amorphous MoO₃, OH coverage 4.1 nm⁻² (native MoOx model), reaction O-H* + MoCl5 → O-MoCl4* + HCl at a full inhibitor layer of (dimethylamino)trimethylsilane (bound by SiMe3(NMe2) + H* → SiC3H9* + C2H7N; 2.7 per nm²), less one molecule per cell,, 1.46 nm² surface unit cell | optB88-vdW//r²SCAN+rVV10 (remark: not checked against measurements; from a constrained structure, not a true saddle; one patch of a glass that a learned potential made; the products lie above the transition state) | ETS relative to the separated reactants -0.70 eV | shift of the transition-state energy by the inhibitor, inhibited less uninhibited surface, each at its best site -0.26 eV
clean Cu(111), reaction [C2H3O2]* + Ru(PhEt)(Et-chd) → [C2H3O2]Ru(PhEt)* + Et-chd (Ru(PhEt)(Et-chd) = (1-ethyl-1,4-cyclohexadiene)(ethylbenzene)ruthenium) at a full inhibitor layer of acetic acid (bound by AcOH → C2H3O2* + ½ H2; 6.7 per nm²), 1.48 nm² surface unit cell | r²SCAN+rVV10 (remark: not checked against measurements; from a constrained structure, not a true saddle; the true top may be higher) | ETS relative to the separated reactants 1.46 eV | activation energy Ea referenced to the adsorbed state 2.07 eV
amorphous WO₃ slab with a surface OH density of 4.1 per nm², modeling the native oxide on tungsten, reaction MoCl5 → MoCl4* + Cl* at a full inhibitor layer of acetic acid (bound by AcOH + OH* → C2H3O2* + H2O; 3.4 per nm²), 1.46 nm² surface unit cell | optB88-vdW//r²SCAN+rVV10 (remark: not checked against measurements; one patch of a glass that a learned potential made) | ETS relative to the separated reactants -0.73 eV | activation energy Ea referenced to the adsorbed state 0.49 eV | shift of the transition-state energy by the inhibitor, inhibited less uninhibited surface, each at its best site 0.08 eV | reaction energy from the separated reactants to the adsorbed products -1.46 eV
Ru(0001) with O adatoms occupying 25% of the hcp hollow sites in a (2×2) array, reaction MoO2Cl2 → MoO2Cl* + Cl* at a full inhibitor layer of aniline (bound by aniline → C6H6N* + ½ H2; 4.0 per nm²), 1.76 nm² surface unit cell | r²SCAN+rVV10 (remark: not checked against measurements; from a constrained structure, not a true saddle; the inhibitors move aside, over an unknown barrier; the top may be a constrained point on the way into the layer) | ETS relative to the separated reactants 0.35 eV | activation energy Ea referenced to the adsorbed state 1.07 eV
(-111) facet of monoclinic HfO₂ bearing 2.3 terminal and 2.3 bridging hydroxyl (OH) groups per square nanometer, reaction O-H* + MoO2Cl2 → O-MoO2Cl* + HCl at a full inhibitor layer of (dimethylamino)trimethylsilane (bound by SiMe3(NMe2) + H* → SiC3H9* + C2H7N; 3.1 per nm²), less one molecule per cell,, 1.31 nm² surface unit cell | rev-vdW-DF2//r²SCAN+rVV10 (remark: not checked against measurements; a lower path may exist; the reference layer relaxed to a lower form; the top may be a constrained point on the way into the layer) | ETS relative to the separated reactants -0.07 eV | shift of the transition-state energy by the inhibitor, inhibited less uninhibited surface, each at its best site 1.47 eV
amorphous Al2O3 with 7.2 OH per nm², reaction MoCl5 → MoCl4* + Cl* at a full inhibitor layer of phenylphosphonic acid (bound by PhPO3H2 + OH* → PC6H6O3* + H2O; 3.6 per nm²), 1.11 nm² cell | rev-vdW-DF2//r²SCAN+rVV10 (remark: not checked against measurements; a higher saddle may lie on the way; an unconfirmed saddle; one patch of a glass that a learned potential made; the slab has a lower form) | ETS relative to the separated reactants 2.21 eV | activation energy Ea referenced to the adsorbed state 3.04 eV | shift of the transition-state energy by the inhibitor, inhibited less uninhibited surface, each at its best site 3.62 eV
bare (100) face of TiN, reaction Mo(cht)(CO)3 → Mo(cht)(CO)2* + CO* (Mo(cht)(CO)3 = tricarbonyl(cycloheptatriene)molybdenum) at a full inhibitor layer of 3-hexyne (bound by hexyne → C6H9* + ½ H2; 2.8 per nm²), 1.78 nm² surface unit cell | rev-vdW-DF2//r²SCAN+rVV10 (remark: not checked against measurements; from a constrained structure, not a true saddle) | ETS relative to the separated reactants 1.62 eV | activation energy Ea referenced to the adsorbed state 2.08 eV | shift of the transition-state energy by the inhibitor, inhibited less uninhibited surface, each at its best site 2.21 eV
(0001)-oriented wurtzite ZnO with a hydroxyl-terminated surface carrying 5.6 bridged OH groups/nm², reaction Ru(dmbd)(CO)3 → Ru(dmbd)(CO)2* + CO (Ru(dmbd)(CO)3 = tricarbonyl(2,3-dimethylbutadiene)ruthenium), 1.08 nm² surface unit cell | optB88-vdW//r²SCAN+rVV10 (remark: r2SCAN+rVV10 missed its lab check on barriers; the polar slab has an unscreened field) | ETS relative to the separated reactants 0.39 eV
hydroxylated h-La₂O₃(0001) with 10.0 OH nm⁻², reaction [C4H9S]* + Ru(EtCp)2 → EtCp* + [C4H9S]Ru(EtCp) (Ru(EtCp)2 = bis(ethylcyclopentadienyl)ruthenium) at a full inhibitor layer of butanethiol (bound by BuSH + OH* → C4H9S* + H2O; 5.8 per nm²), 1.20 nm² surface unit cell | rev-vdW-DF2//r²SCAN+rVV10 (remark: not checked against measurements; from a constrained structure, not a true saddle; the slab has a lower form; the surface has many forms, and lower ones may exist) | ETS relative to the separated reactants 10.38 eV
clean Mo(110), reaction MoCl5 → MoCl4* + Cl* at a full inhibitor layer of octylphosphonic acid (bound by OctPO3H2 → PC8H18O3* + ½ H2; 5.9 per nm²), less one molecule per cell,, 1.54 nm² surface unit cell | optB88-vdW//r²SCAN+rVV10 (remark: not checked against measurements; from a constrained structure, not a true saddle; the reference layer relaxed to a lower form; the top may be a constrained point on the way into the layer) | ETS relative to the separated reactants 0.81 eV
a-Si₃N₄ slab terminated by NH₂ (4.3 nm⁻²) and NH (4.3 nm⁻²), reaction N-H* + HfCl4 → N-HfCl3* + HCl at a full inhibitor layer of (3-aminopropyl)triethoxysilane (bound by APTES → SiC9H22NO3* + H*; 1.7 per nm²), less one molecule per cell,, 1.16 nm² surface unit cell | rev-vdW-DF2//r²SCAN+rVV10 (remark: not checked against measurements; an unconfirmed saddle; its edge-sharing tetrahedra may be unusually reactive; one patch of a glass that a learned potential made; the slab has a lower form) | ETS relative to the separated reactants -1.43 eV | activation energy Ea referenced to the adsorbed state 0.68 eV | shift of the transition-state energy by the inhibitor, inhibited less uninhibited surface, each at its best site -0.36 eV
bare W(110), reaction HfCp2Cl2 → C10H9Cl2Hf* + H* (by C-H scission; HfCp2Cl2 = dichlorobis(cyclopentadienyl)hafnium) at a full inhibitor layer of butanethiol (bound by BuSH → C4H9S* + ½ H2; 6.1 per nm²), 1.48 nm² cell | rev-vdW-DF2//r²SCAN+rVV10 (remark: not checked against measurements; from a constrained structure, not a true saddle; the inhibitors move aside, over an unknown barrier) | ETS relative to the separated reactants 6.96 eV | activation energy Ea referenced to the adsorbed state 7.29 eV | shift of the transition-state energy by the inhibitor, inhibited less uninhibited surface, each at its best site 8.83 eV